Computed values

Within r²SCAN shifted to the HSE06 gap with spin–orbit coupling, AtO2PbSb in Cmcm is found to have a computed onset above band gap of 0.25 eV, an onset of direct absorption at 10 per μm of 2.62 eV, a direct absorption at 589 nm of 4.6 per μm and an efficiency of an ideal solar cell 0.5 μm thick by direct absorption of 20.8 %.